First-principles data

Compound & Space group & Functional & Magnetic moment [Bohr magnetons per atom] \\
\hline
Cs3VCl6·4H2O & Immm, No. 71 & r2SCAN+U & 0.09 \\